Al3 As2 P1 in P3m1, No. 156, +0.8% (0001) biaxial strain; DFT-PBEsol; strain energy: 1.430 meV atom⁻¹; average in-plane stress (tensile positive): 1.308 GPa
Ta1 V1 W2 in P2/m, No. 10, constrained to the TaNbW2 lattice; DFT-PBEsol; electronic DOS in a window of about ±0.2 eV centered on the Fermi energy: 0.964 states/eV per atom; mean Fermi speed: 4.230 10⁵ m/s; unscreened plasma energy averaged over polarisation directions: 6.720 eV; direction-averaged ρλ: 6.708 10⁻¹⁶ Ω m²
ordered Hf0.5Zr1.5Pd3Ag in I4mm, No. 107; DFT-PBEsol; bulk modulus B: 163 GPa
Pt2 Si1 in Fm-3m, No. 225; HSEsol; calculated E_gap: 0.00 eV
Sc2AlGa in P4/mmm; DFT-r2SCAN; calculated E_gap: 0.00 eV
HfZr2BC in C2/c; DFT-PBEsol (remark: doubtful: it relaxed to a cell whose proportions differ from the given one's by over 8%); bulk modulus B: 155 GPa
In3 Mg1 Sr2 in Cm, No. 8; DFT-r2SCAN; formation enthalpy: -0.52 eV per atom
Ge1 W3 in Pm-3n, No. 223; DFT-r2SCAN; mass density: 16.96 g/cc; average nearest-neighbour interatomic distance: 2.554 angstrom; cell parameter a: 4.963 angstrom; mean bond length between the W site and its 14 nearest neighbours: 2.884 angstrom